Calculated properties

Calculations on hexagonal tungsten carbide with B3LYP yield a lattice parameter a of 2.931 Å and a unit-cell parameter c of 2.850 Å. Measurements on it find a = 2.9, c = 2.831 Å (hexagonal, MoC type). Calculations on pyrite-type osmium diselenide with BLYP yield a lattice parameter a of 6.136 Å. When it is measured, a = 5.946 Å (pyrite type, X-ray diffraction).